We ran r2SCAN meta-GGA on Sn4VTa3 [Amm2, no. 38] and found that its average distance between Ta and its 13 nearest neighbours is 3.021 Å.